| Formula | Space group | Theory | Formation energy [eV per atom] |
|---|---|---|---|
| rhombohedral InAl<sub>4</sub>As<sub>4</sub>Sb | R3m | DFT-PBEsol | -0.3 |